Calculated properties

Crystal; Space group; Theory; Remark; Result
WZrCa2O6; P21/c; r2SCAN+U; -; mean W spin moment together with the spin it induces in its surroundings 2 μ_B
CrInTeO6; P-31c; r2SCAN+U; -; mean Cr spin moment together with the spin it induces in its surroundings 3 μ_B
ReLiRbCl6; P-31c; r2SCAN+rVV10; -; mean Re spin moment together with the spin it induces in its surroundings 3 μ_B
VY2CaO6; P1; r2SCAN+U; -; mean V spin moment together with the spin it induces in its surroundings 1 μ_B
BaMn2Sb2; I4/mmm; DFT (r2SCAN); -; mean Mn spin moment together with the spin it induces in its surroundings 4.59 μ_B
Ba2Mn(PO4)2; P21/c; r2SCAN+U; -; mean Mn spin moment together with the spin it induces in its surroundings 5 μ_B
Bi2AgCl8; P-1; r2SCAN+rVV10; -; mean Ag spin moment together with the spin it induces in its surroundings 1 μ_B
EuMnC2O6; R-3; r2SCAN+U; -; "mean Eu spin moment together with the spin it induces in its surroundings 6.99 μ_B; mean Mn spin moment together with the spin it induces in its surroundings 4.99 μ_B"
FeNa6Br6Cl2; Fm-3m; r2SCAN+U+rVV10; -; mean Fe spin moment together with the spin it induces in its surroundings 4 μ_B
CrGeMoO6; P42nm; r2SCAN+U; -; "mean Cr spin moment together with the spin it induces in its surroundings 3 μ_B; mean Mo spin moment together with the spin it induces in its surroundings 1 μ_B"
Ti3Te; Pm-3m; DFT (r2SCAN); With all its spins parallel, the crystal lies 4.4 meV per spin above this order in r2SCAN, which is far less than in the model. So its spins don't follow the model, and none of these values can be relied on; mean Ti spin moment together with the spin it induces in its surroundings 0.56 μ_B
GaMn2Zr3; P4/mmm; DFT (r2SCAN); -; mean Mn spin moment together with the spin it induces in its surroundings 2.75 μ_B
CoK2S2; Ibam; DFT (r2SCAN); -; mean Co spin moment together with the spin it induces in its surroundings 2.77 μ_B
Mn3PS8; R-3m; r2SCAN+rVV10; Some of its fitted couplings may be false, so none of these values can be relied on; mean Mn spin moment together with the spin it induces in its surroundings 2.7 μ_B
KAg2FeV2O8; P-3; r2SCAN+U; -; mean Fe spin moment together with the spin it induces in its surroundings 5 μ_B
Pd2CuO5; C2/c; r2SCAN+U; -; mean Cu spin moment together with the spin it induces in its surroundings 1 μ_B